Simulation summary

Compound	Case	Theory	Remark	Result
the aqueous equilibrium [Mn(C2H8N2)(H2O)4]²⁺ ⇌ [Mn(C2H8N2)(OH)(H2O)3]⁺ + H⁺	ligand, in any protonation state: ethylenediamine	r²SCAN-D4/SMD//B3LYP-D4 with 12 explicit outer waters	the same calculation in ωB97M-V/SMD missed its lab check; the method's mean absolute error on like measurements is 2.6 log units; a structure keeps a stray imaginary mode	dissociation constant (pKa, 25 °C) 5.9
ionization equilibrium [Mg(C2HO4)(H2O)4]⁺ ⇌ H⁺ + [Mg(C2O4)(H2O)4] in aqueous media	ligand, in any protonation state: oxalate	PBE0-D3(BJ)/SMD//B3LYP-D4 with no outer waters and a literature proton hydration energy	the same calculation in ωB97M-V/SMD missed its lab check; the method's mean absolute error on like measurements is 4.1 log units	dissociation constant (pKa, 25 °C) 1.5
aqueous equilibrium [Bi(C2H8NO)(OH)(H2O)5]³⁺ ⇌ [Bi(C2H7NO)(OH)(H2O)3]²⁺ + 2 H2O + H⁺	ligand, in any protonation state: ethanolamine	ωB97M-V/SMD//B3LYP-D4 with 12 explicit outer waters plus a DLPNO-CCSD(T) correction found without them	the same calculation in ωB97M-V/SMD missed its lab check; the method's mean absolute error on like measurements is 1.9 log units	dissociation constant (pKa, 25 °C) 0.6
reaction [AsO2(C2H3O2)(OH)]⁻(aq) ⇌ [AsO3(C2H3O2)]²⁻(aq) + H⁺(aq)	ligand, in any protonation state: acetate	ωB97M-V/SMD//B3LYP-D4 with 12 explicit outer waters	this method missed its lab check; the method's mean absolute error on like measurements is 1.6 log units; a species may have a lower form	dissociation constant (pKa, 25 °C) 7.8; standard-state reaction Gibbs free energy (25 °C) 44.4 kJ/mol
ionization equilibrium [Mn(C2H7O7P2)(H2O)4]⁺ ⇌ H⁺ + [Mn(C2H6O7P2)(H2O)4] in aqueous media	ligand, in any protonation state: 1-hydroxyethane-1,1-diphosphonate	LC-ωPBE-D3(BJ)/SMD//B3LYP-D4 with no outer waters and a literature proton hydration energy	the same calculation in ωB97M-V/SMD missed its lab check; the method's mean absolute error on like measurements is 4.1 log units	dissociation constant (pKa, 25 °C) -0.4
reaction [Ce(C2H4NO2)2(H2O)5]⁺ ⇌ [Ce(C2H4NO2)2(OH)(H2O)3] + H2O + H⁺ in aqueous solution	ligand, in any protonation state: glycinate	ωB97M-V/SMD//B3LYP-D4 with no outer waters and a literature proton hydration energy	this method missed its lab check; the method's mean absolute error on like measurements is 4.1 log units	dissociation constant (pKa, 25 °C) 10.7; standard-state reaction Gibbs free energy (25 °C) 61.0 kJ/mol
[Ce(C2H7O7P2)(H2O)6]²⁺(aq) ⇌ [Ce(C2H6O7P2)(H2O)6]⁺(aq) + H⁺(aq)	ligand, in any protonation state: 1-hydroxyethane-1,1-diphosphonate	PBE0-D3(BJ)/SMD//B3LYP-D4 with 12 explicit outer waters	the same calculation in ωB97M-V/SMD missed its lab check; the method's mean absolute error on like measurements is 2.2 log units	dissociation constant (pKa, 25 °C) -1.3
formation of [Ca(SO4)(OH)(H2O)5]⁻ from aqueous [Ca(SO4)(H2O)7] with release of H2O and H⁺	ligand, in any protonation state: sulfate	r²SCAN-D4/SMD//B3LYP-D4 with no outer waters and a literature proton hydration energy	the same calculation in ωB97M-V/SMD missed its lab check; the method's mean absolute error on like measurements is 4.0 log units	dissociation constant (pKa, 25 °C) 14.8
ionization of [As(H3SiO4)(OH)2] in water to its conjugate base [As(H2SiO4)(OH)2]⁻ and H⁺	ligand, in any protonation state: silicate	r²SCAN-D4/SMD//B3LYP-D4 with no outer waters and a literature proton hydration energy	the same calculation in ωB97M-V/SMD missed its lab check; the method's mean absolute error on like measurements is 4.0 log units	dissociation constant (pKa, 25 °C) 11.2
[Pb(HSO4)(H2O)6]⁺(aq) ⇌ [Pb(SO4)(H2O)3](aq) + 3 H2O + H⁺(aq)	ligand, in any protonation state: sulfate	r²SCAN-D4/SMD//B3LYP-D4 with 12 explicit outer waters	the same calculation in ωB97M-V/SMD missed its lab check; the method's mean absolute error on like measurements is 2.6 log units	dissociation constant (pKa, 25 °C) -0.5
ionization equilibrium [Au(C3H4N2)(H2O)]⁺ ⇌ H⁺ + [Au(C3H4N2)(OH)] in aqueous media	ligand, in any protonation state: pyrazole	r²SCAN-D4/SMD//B3LYP-D4 with no outer waters and a literature proton hydration energy	the same calculation in ωB97M-V/SMD missed its lab check; the method's mean absolute error on like measurements is 4.0 log units	dissociation constant (pKa, 25 °C) 2.2
reaction [Co(C10H13N2O8)(H2O)]⁻(aq) ⇌ [Co(C10H12N2O8)(H2O)]²⁻(aq) + H⁺(aq)	ligand, in any protonation state: ethylenediaminetetraacetate	r²SCAN-D4/SMD//B3LYP-D4 with no outer waters and a literature proton hydration energy	the same calculation in ωB97M-V/SMD missed its lab check; the method's mean absolute error on like measurements is 4.0 log units	dissociation constant (pKa, 25 °C) 2.9
aqueous equilibrium [Ba(C2H5O7P2)(H2O)6]⁻ ⇌ [Ba(C2H4O7P2)(H2O)4]²⁻ + 2 H2O + H⁺	ligand, in any protonation state: 1-hydroxyethane-1,1-diphosphonate	r²SCAN-D4/SMD//B3LYP-D4 with 12 explicit outer waters	the same calculation in ωB97M-V/SMD missed its lab check; the method's mean absolute error on like measurements is 2.6 log units	dissociation constant (pKa, 25 °C) 3.2
the aqueous equilibrium [Te(HO2)(OH)3] ⇌ [TeO(HO2)(OH)2]⁻ + H⁺	ligand, in any protonation state: peroxide	ωB97M-V/C-PCM//B3LYP-D4 with no outer waters and a literature proton hydration energy	the same calculation in ωB97M-V/SMD missed its lab check	dissociation constant (pKa, 25 °C) 6.3
[Pt(C3H4N2)(H2O)3]²⁺(aq) ⇌ [Pt(C3H4N2)(OH)(H2O)2]⁺(aq) + H⁺(aq)	ligand, in any protonation state: imidazole	LC-ωPBE-D3(BJ)/SMD//B3LYP-D4 with no outer waters and a literature proton hydration energy	the same calculation in ωB97M-V/SMD missed its lab check; the method's mean absolute error on like measurements is 4.1 log units	dissociation constant (pKa, 25 °C) 1.0
[Al(C2H4NO2)(H2O)4]²⁺(aq) ⇌ [Al(C2H4NO2)(OH)(H2O)3]⁺(aq) + H⁺(aq)	ligand, in any protonation state: glycinate	PBE0-D3(BJ)/SMD//B3LYP-D4 with no outer waters and a literature proton hydration energy	the same calculation in ωB97M-V/SMD missed its lab check; the method's mean absolute error on like measurements is 4.1 log units	dissociation constant (pKa, 25 °C) 1.2
the aqueous equilibrium [CeF4(H2O)4] ⇌ [CeF4(OH)(H2O)2]⁻ + H2O + H⁺	-	PBE0-D3(BJ)/SMD//B3LYP-D4 with 12 explicit outer waters	the same calculation in ωB97M-V/SMD missed its lab check; the method's mean absolute error on like measurements is 2.2 log units	dissociation constant (pKa, 25 °C) 4.0
the aqueous equilibrium [Ba(C6H4O2)(H2O)6] + H2O ⇌ [Ba(C6H4O2)(OH)(H2O)6]⁻ + H⁺	ligand, in any protonation state: catecholate	PBE0-D3(BJ)/SMD//B3LYP-D4 with 12 explicit outer waters	the same calculation in ωB97M-V/SMD missed its lab check; the method's mean absolute error on like measurements is 2.2 log units	dissociation constant (pKa, 25 °C) 12.4
the aqueous equilibrium [Y(C3H2O4)(H2O)5]⁺ ⇌ [Y(C3H2O4)(OH)(H2O)4] + H⁺	ligand, in any protonation state: malonate	LC-ωPBE-D3(BJ)/SMD//B3LYP-D4 with no outer waters and a literature proton hydration energy	the same calculation in ωB97M-V/SMD missed its lab check; the method's mean absolute error on like measurements is 4.1 log units	dissociation constant (pKa, 25 °C) 11.6
aqueous equilibrium [Ag(SO4)(H2O)3]⁻ ⇌ [Ag(SO4)(OH)]²⁻ + 2 H2O + H⁺	ligand, in any protonation state: sulfate	ωB97M-V/SMD//B3LYP-D4 with 12 explicit outer waters plus a DLPNO-CCSD(T) correction found without them	the same calculation in ωB97M-V/SMD missed its lab check; the method's mean absolute error on like measurements is 1.9 log units	dissociation constant (pKa, 25 °C) 7.6